Computed values

Within DFT (r2SCAN), MnFeAl12 in Amm2, orthorhombic is found to have a states at the Fermi level per eV per atom of its element (Mn 3d) of 0.57, a states at the Fermi level per eV per atom of its element (Fe 3d) of 0.49 and a states at the Fermi level per eV per atom of its element (Al 3p) of 0.13.
Sr2NiRh4Sn3 in P-4m2 was studied in DFT (r2SCAN), where its states at the Fermi level per eV per atom of its element (Sr 4d) equals 0.29, its states at the Fermi level per eV per atom of its element (Ni 3d) equals 1.40, its states at the Fermi level per eV per atom of its element (Rh 4d) equals 0.47, its states at the Fermi level per eV per atom of its element (Sn 5s) equals 0.052 and its states at the Fermi level per eV per atom of its element (Sn 5p) equals 0.33.
CaPdIn6 in P4/mmm was studied in DFT (r2SCAN), where its states at the Fermi level per eV per atom of its element (Ca 3d) equals 0.25, its states at the Fermi level per eV per atom of its element (Pd 4d) equals 0.13, its states at the Fermi level per eV per atom of its element (In 5s) equals 0.064 and its states at the Fermi level per eV per atom of its element (In 5p) equals 0.29.
Within DFT (r2SCAN), Mg2IrCu in P4/mmm, tetragonal is found to have a states at the Fermi level per eV per atom of its element (Ir 5d) of 0.38 and a states at the Fermi level per eV per atom of its element (Cu 3d) of 0.086.
Within DFT (r2SCAN), MgNiIr2 in C2/m, monoclinic is found to have a states at the Fermi level per eV per atom of its element (Ni 3d) of 0.99 and a states at the Fermi level per eV per atom of its element (Ir 5d) of 1.02.
Within DFT (r2SCAN), La4Mg7Sn6 in C2/m, monoclinic is found to have a states at the Fermi level per eV per atom of its element (La 5d) of 0.98, a states at the Fermi level per eV per atom of its element (La 4f) of 0.084, a states at the Fermi level per eV per atom of its element (Sn 5s) of 0.013 and a states at the Fermi level per eV per atom of its element (Sn 5p) of 0.20.
Within DFT (r2SCAN), Sr2Ga7Ge in P-4m2, tetragonal is found to have a states at the Fermi level per eV per atom of its element (Sr 4d) of 0.13, a states at the Fermi level per eV per atom of its element (Ga 4s) of 0.039, a states at the Fermi level per eV per atom of its element (Ga 4p) of 0.16, a states at the Fermi level per eV per atom of its element (Ge 4s) of 0.068 and a states at the Fermi level per eV per atom of its element (Ge 4p) of 0.19.
Within DFT (r2SCAN), TbPd2Ge in Pnma, orthorhombic is found to have a states at the Fermi level per eV per atom of its element (Tb 5d) of 0.43, a states at the Fermi level per eV per atom of its element (Pd 4d) of 0.16, a states at the Fermi level per eV per atom of its element (Ge 4s) of 0.017 and a states at the Fermi level per eV per atom of its element (Ge 4p) of 0.35.
Within DFT (r2SCAN), MgCu4Ge in F-43m, cubic is found to have a states at the Fermi level per eV per atom of its element (Cu 3d) of 0.050, a states at the Fermi level per eV per atom of its element (Ge 4s) of 0.008 and a states at the Fermi level per eV per atom of its element (Ge 4p) of 0.26.
Within DFT (r2SCAN), CuAg2Au8 in C2/m, monoclinic is found to have a states at the Fermi level per eV per atom of its element (Cu 3d) of 0.12, a states at the Fermi level per eV per atom of its element (Ag 4d) of 0.051 and a states at the Fermi level per eV per atom of its element (Au 5d) of 0.081.
Within DFT (r2SCAN), Nb2Pd9Cu in P4/mmm is found to have a states at the Fermi level per eV per atom of its element (Nb 4d) of 0.54, a states at the Fermi level per eV per atom of its element (Pd 4d) of 0.14 and a states at the Fermi level per eV per atom of its element (Cu 3d) of 0.40.
Within DFT (r2SCAN), Ca4InGa2 in R-3m, rhombohedral is found to have a states at the Fermi level per eV per atom of its element (Ca 3d) of 0.24, a states at the Fermi level per eV per atom of its element (In 5s) of 0.11, a states at the Fermi level per eV per atom of its element (In 5p) of 0.14, a states at the Fermi level per eV per atom of its element (Ga 4s) of 0.008 and a states at the Fermi level per eV per atom of its element (Ga 4p) of 0.74.